Calculated properties

1. one Ti adatom at the triangular-microfaceted B step of the Mg(0001) surface: r2SCAN+rVV10 (remark: the adatom is metastable, as it's lower once it enters or rearranges the surface) first-neighbour Mg distance at the step foot 2.88 angstrom, Hirshfeld local magnetic moment magnitude at the bottom of the step 2.33 μ_B